Computed values

Y$_4$SnS$_2$ (space group No. 63) by r2SCAN+rVV10 => yttrium 4d occupation number per atom 2.1, mean energy of the filled yttrium 4d states measured from the Fermi level -2.50 eV, tin 5s occupation number per atom 1.3, mean energy of the filled tin 5s states measured from the Fermi level -7.47 eV, tin 5p occupation number per atom 3.2, mean energy of the filled tin 5p states measured from the Fermi level -2.05 eV
Cs4TeClF (space group P21/m) by r2SCAN+rVV10 => cesium 5p occupation number per atom 5.9, centre of gravity of the occupied Cs 5p states with respect to the top of the valence band -8.74 eV, tellurium 5s occupation number per atom 1.8, centre of gravity of the occupied Te 5s states with respect to the top of the valence band -8.81 eV, tellurium 5p occupation number per atom 5.4, centre of gravity of the occupied Te 5p states with respect to the top of the valence band -0.34 eV
Y2RhZn (space group P4/mmm) by DFT (r2SCAN) => yttrium 4d occupation number per atom 2.2, mean energy of the filled yttrium 4d states measured from the Fermi level -2.08 eV, rhodium 4d occupation number per atom 8.4, mean energy of the filled rhodium 4d states measured from the Fermi level -2.43 eV, zinc 3d occupation number per atom 9.9, mean energy of the filled zinc 3d states measured from the Fermi level -7.28 eV
Sr$_2$Ni$_2$As$_2$N (space group No. 12) by DFT (r2SCAN) => nitrogen 2p occupation number per atom 4.5, mean energy of the filled nitrogen 2p states measured from the Fermi level -4.04 eV
Sr$_4$CmTi$_5$O$_{15}$ (space group No. 12) by r2SCAN+U => Cm 6d orbital occupancy per atom 1.0, centroid of the occupied Cm 6d PDOS (E$_F$ = 0) -5.81 eV, Cm 5f orbital occupancy per atom 7.1, centroid of the occupied Cm 5f PDOS (E$_F$ = 0) -4.37 eV, titanium 3d occupation number per atom 2.0, mean energy of the filled titanium 3d states measured from the Fermi level -6.08 eV
C$_{22}$H$_{12}$MnO$_8$ (space group No. 2) by r2SCAN+rVV10 => oxygen 2p occupation number per atom 4.6, centre of gravity of the occupied O 2p states with respect to the top of the valence band -4.93 eV
SrMgPdGa (space group No. 160) by DFT (r2SCAN) => palladium 4d occupation number per atom 9.6, mean energy of the filled palladium 4d states measured from the Fermi level -3.06 eV, gallium 4s occupation number per atom 1.6, mean energy of the filled gallium 4s states measured from the Fermi level -6.17 eV, gallium 4p occupation number per atom 3.1, mean energy of the filled gallium 4p states measured from the Fermi level -1.92 eV
Sc4RhZn2Ga (space group R-3m) by DFT (r2SCAN) => scandium 3d occupation number per atom 2.0, mean energy of the filled scandium 3d states measured from the Fermi level -1.89 eV, rhodium 4d occupation number per atom 8.4, mean energy of the filled rhodium 4d states measured from the Fermi level -2.76 eV, zinc 3d occupation number per atom 9.9, mean energy of the filled zinc 3d states measured from the Fermi level -7.41 eV
La$_3$Y$_2$Sc (space group No. 65) by DFT (r2SCAN) => lanthanum 5d occupation number per atom 2.5, mean energy of the filled lanthanum 5d states measured from the Fermi level -1.01 eV, lanthanum 4f occupation number per atom 0.1, mean energy of the filled lanthanum 4f states measured from the Fermi level -0.52 eV, yttrium 4d occupation number per atom 1.8, mean energy of the filled yttrium 4d states measured from the Fermi level -0.88 eV
BaCrSeO$_6$ (space group No. 5) by DFT (r2SCAN) => oxygen 2p occupation number per atom 4.9, centre of gravity of the occupied O 2p states with respect to the top of the valence band -3.32 eV
Zn2SiO4 (space group I-42d) by DFT (r2SCAN) => zinc 3d occupation number per atom 9.9, centre of gravity of the occupied Zn 3d states with respect to the top of the valence band -3.99 eV, silicon 3p occupation number per atom 0.9, centre of gravity of the occupied Si 3p states with respect to the top of the valence band -4.32 eV, oxygen 2p occupation number per atom 5.3, centre of gravity of the occupied O 2p states with respect to the top of the valence band -2.83 eV
EuTaO₄ (space group No. 13) by DFT (r2SCAN) => oxygen 2p occupation number per atom 4.8, centre of gravity of the occupied O 2p states with respect to the top of the valence band -2.31 eV
Sc$_2$TiO$_5$ (space group No. 63) by DFT (r2SCAN) => scandium 3d occupation number per atom 1.2, centre of gravity of the occupied Sc 3d states with respect to the top of the valence band -2.47 eV, titanium 3d occupation number per atom 1.9, centre of gravity of the occupied Ti 3d states with respect to the top of the valence band -2.95 eV, oxygen 2p occupation number per atom 4.9, centre of gravity of the occupied O 2p states with respect to the top of the valence band -2.02 eV
C$_{16}$H$_{22}$Br$_6$F$_2$N$_2$Sn (space group No. 2) by r2SCAN+rVV10 => fluorine 2p occupation number per atom 5.3, centre of gravity of the occupied F 2p states with respect to the top of the valence band -5.37 eV
LaIrAl (space group Pnma) by DFT (r2SCAN) => aluminum 3p occupation number per atom 1.9, mean energy of the filled aluminum 3p states measured from the Fermi level -2.80 eV
Fe$_2$Al$_5$ (space group No. 194) by DFT (r2SCAN) => iron 3d occupation number per atom 7.1, mean energy of the filled iron 3d states measured from the Fermi level -2.17 eV, aluminum 3p occupation number per atom 2.2, mean energy of the filled aluminum 3p states measured from the Fermi level -4.21 eV